formula  case  functional  remark  result
Ta(NH3)Cl5(ads) → TaCl5(ads) + NH3(ads) on ε-TaN(10-11) (N termination)  -  harmonic transition-state theory on rev-vdW-DF2  this method missed its lab check on barriers; the barrier may be far too high, as the path may not begin at the reactant's lowest pose; only an estimate, as no saddle converged  log₁₀ of the forward rate constant k_f (s⁻¹) at 200 °C 7.6; log₁₀ of the forward rate constant k_f (s⁻¹) at 300 °C 8.5; log₁₀ of the forward rate constant k_f (s⁻¹) at 400 °C 9.1; log10 k_b (s⁻¹ per site, unit coverages) at 300 °C -0.1
conversion of adsorbed MoO2I2 and adsorbed zinc into adsorbed MoO2I and adsorbed ZnI on Mo(110)  -  harmonic transition-state theory on RPBE//rev-vdW-DF2  the barrier may be too low, as DFT didn't follow the whole path  log10 of the forward rate constant in s⁻¹ at 200 °C, per site at unit coverages 4.7; log10 of the forward rate constant in s⁻¹ at 300 °C, per site at unit coverages 6.1; log10 of the forward rate constant in s⁻¹ at 400 °C, per site at unit coverages 7.1
reaction HCOOH* → HCO* + OH* on Ru(10-15) precovered with 0.6 cymene per nm²  1.69 nm² cell, cymene: p-cymene  harmonic transition-state theory on optB88-vdW//rev-vdW-DF2  the same calculation in rev-vdW-DF2 missed its lab check on clean surfaces' barriers; an adsorbed state may be short-lived; the search may have missed a lower arrangement of the layer  log₁₀ of the forward rate constant k_f (s⁻¹) at 200 °C 9.5; log₁₀ of the forward rate constant k_f (s⁻¹) at 300 °C 10.2; log₁₀ of the forward rate constant k_f (s⁻¹) at 400 °C 10.7
the reaction NCCHO* → CHCN* + O* on Cu(111)  -  harmonic transition-state theory on optB88-vdW//rev-vdW-DF2  the same calculation in rev-vdW-DF2 missed its lab check on barriers  log₁₀ of the forward rate constant k_f (s⁻¹) at 200 °C 0.1; log₁₀ of the forward rate constant k_f (s⁻¹) at 300 °C 2.2; log₁₀ of the forward rate constant k_f (s⁻¹) at 400 °C 3.7; log10 k_b (s⁻¹ per site, unit coverages) at 300 °C 3.5; log10 of the reaction probability per incident gas molecule at 300 °C -9.1
the reaction CH2N* → HCN* + H* on Ni(111)  -  harmonic transition-state theory on rev-vdW-DF2  this method missed its lab check on barriers  log₁₀ of the forward rate constant k_f (s⁻¹) at 200 °C 5.6; log₁₀ of the forward rate constant k_f (s⁻¹) at 300 °C 7.0; log₁₀ of the forward rate constant k_f (s⁻¹) at 400 °C 7.9; log10 k_b (s⁻¹ per site, unit coverages) at 300 °C 4.7
RuCl2(CO)3(a) + H(a) → RuCl(CO)3(a) + HCl(a) on RuAl(100) (Al-terminated)  -  harmonic transition-state theory on r²SCAN+rVV10//rev-vdW-DF2  the same calculation in rev-vdW-DF2 missed its lab check on barriers; only an estimate, as no saddle converged  log10 of the forward rate constant in s⁻¹ at 200 °C, per site at unit coverages -6.5; log10 of the forward rate constant in s⁻¹ at 300 °C, per site at unit coverages -3.1; log10 of the forward rate constant in s⁻¹ at 400 °C, per site at unit coverages -0.8; log10 k_b (s⁻¹ per site, unit coverages) at 300 °C 5.3
the reaction CHCHCHCHC* + O* → CCHCHCHC* + OH* on Co(0001)  -  harmonic transition-state theory on r²SCAN+rVV10//rev-vdW-DF2  the same calculation in rev-vdW-DF2 missed its lab check on barriers; its magnetic state may differ from rev-vdW-DF2's; the program warned about an electronic state  log10 of the forward rate constant in s⁻¹ at 200 °C, per site at unit coverages 3.5; log10 of the forward rate constant in s⁻¹ at 300 °C, per site at unit coverages 5.2; log10 of the forward rate constant in s⁻¹ at 400 °C, per site at unit coverages 6.5; log10 k_b (s⁻¹ per site, unit coverages) at 300 °C 3.1
dissociation of adsorbed CH3CCHC(CH3)O into adsorbed CH3CCHCCH3 and O on the Al/Rh-terminated RhAl(110) surface  -  harmonic transition-state theory on rev-vdW-DF2  this method missed its lab check on barriers  log₁₀ of the forward rate constant k_f (s⁻¹) at 200 °C 7.5; log₁₀ of the forward rate constant k_f (s⁻¹) at 300 °C 8.4; log₁₀ of the forward rate constant k_f (s⁻¹) at 400 °C 9.0; log10 k_b (s⁻¹ per site, unit coverages) at 300 °C 4.6
*Ni(CO)4 → *Ni(CO)3 + *CO on NiSi(111) (Ni/Si-terminated, Si precoverage 5.2 nm⁻²)  surface cell area 1.16 nm²  harmonic transition-state theory on r²SCAN+rVV10//rev-vdW-DF2  the same calculation in rev-vdW-DF2 missed its lab check on clean surfaces' barriers; the surface itself rearranges; an adsorbed state may be short-lived; the barrier may be far too high, as the top wasn't joined to the reactant; no saddle, as the path falls straight to the products  log₁₀ of the forward rate constant k_f (s⁻¹) at 200 °C 10.8; log₁₀ of the forward rate constant k_f (s⁻¹) at 300 °C 11.6; log₁₀ of the forward rate constant k_f (s⁻¹) at 400 °C 12.2
splitting of surface-bound MoONCl3 into surface-bound MoONCl2 and one chlorine adatom on the (001) face of beta-Mo2N terminated by molybdenum and nitrogen  -  harmonic transition-state theory on rev-vdW-DF2  this method missed its lab check on barriers  log₁₀ of the forward rate constant k_f (s⁻¹) at 200 °C 9.9; log₁₀ of the forward rate constant k_f (s⁻¹) at 300 °C 10.4; log₁₀ of the forward rate constant k_f (s⁻¹) at 400 °C 10.7; log10 k_b (s⁻¹ per site, unit coverages) at 300 °C -2.1
SiCl4* dissociation to SiCl3* and Cl* on C54-phase TiSi2(131) with mixed Si/Ti termination (indexed with a < b < c)  -  harmonic transition-state theory on optB88-vdW//rev-vdW-DF2  the same calculation in rev-vdW-DF2 missed its lab check on barriers  log₁₀ of the forward rate constant k_f (s⁻¹) at 200 °C 12.3; log₁₀ of the forward rate constant k_f (s⁻¹) at 300 °C 12.5; log₁₀ of the forward rate constant k_f (s⁻¹) at 400 °C 12.6; log10 k_b (s⁻¹ per site, unit coverages) at 300 °C -9.9; log10 of the reaction probability per incident gas molecule at 300 °C 0.0
*CH2CHCHCH → *CH2CHCHC + *H over Rh(111)  -  harmonic transition-state theory on RPBE//rev-vdW-DF2  -  log₁₀ of the forward rate constant k_f (s⁻¹) at 200 °C 9.6; log₁₀ of the forward rate constant k_f (s⁻¹) at 300 °C 10.3; log₁₀ of the forward rate constant k_f (s⁻¹) at 400 °C 10.7; log10 k_b (s⁻¹ per site, unit coverages) at 300 °C 8.2
reaction Ru(chd)* → Ru* + chd* on Ru/Si-terminated CsCl-type RuSi(110)  chd: 1,3-cyclohexadiene  harmonic transition-state theory on r²SCAN+rVV10//rev-vdW-DF2  the same calculation in rev-vdW-DF2 missed its lab check on barriers; only an estimate, as no saddle converged  log₁₀ of the forward rate constant k_f (s⁻¹) at 200 °C -8.7; log₁₀ of the forward rate constant k_f (s⁻¹) at 300 °C -5.0; log₁₀ of the forward rate constant k_f (s⁻¹) at 400 °C -2.4; log10 k_b (s⁻¹ per site, unit coverages) at 300 °C 3.9
ligand dissociation AlH3(N(CH3)3)* → AlH3* + N(CH3)3* on the Al/Co-terminated (110) facet of CoAl  -  harmonic transition-state theory on optB88-vdW//rev-vdW-DF2  the same calculation in rev-vdW-DF2 missed its lab check on barriers; it probably has a faster way to split  log₁₀ of the forward rate constant k_f (s⁻¹) at 200 °C 6.5; log₁₀ of the forward rate constant k_f (s⁻¹) at 300 °C 7.9; log₁₀ of the forward rate constant k_f (s⁻¹) at 400 °C 8.8; log10 k_b (s⁻¹ per site, unit coverages) at 300 °C 9.4; log10 of the reaction probability per incident gas molecule at 300 °C 0.0
formation of Al(CH3CH(CH2)CH3)2* and Me-amd* from Al(CH3CH(CH2)CH3)2(Me-amd)* on an Al3Sc(111) slab terminated by aluminum and scandium  Me-amd: N,N'-dimethylacetamidinate  harmonic transition-state theory on rev-vdW-DF2  this method missed its lab check on barriers  log₁₀ of the forward rate constant k_f (s⁻¹) at 200 °C 10.5; log₁₀ of the forward rate constant k_f (s⁻¹) at 300 °C 10.9; log₁₀ of the forward rate constant k_f (s⁻¹) at 400 °C 11.1; log10 k_b (s⁻¹ per site, unit coverages) at 300 °C 6.3; log10 of the reaction probability per incident gas molecule at 300 °C 0.0
elementary step MoF5(ads) + H(ads) → MoF4(ads) + HF(ads) on tetragonal MoSi2(112) with Si termination  -  harmonic transition-state theory on RPBE//rev-vdW-DF2  only an estimate, as no saddle converged; further bonds break past the saddle  log10 of the forward rate constant in s⁻¹ at 200 °C, per site at unit coverages -4.9; log10 of the forward rate constant in s⁻¹ at 300 °C, per site at unit coverages -1.6; log10 of the forward rate constant in s⁻¹ at 400 °C, per site at unit coverages 0.8; log10 k_b (s⁻¹ per site, unit coverages) at 300 °C 4.1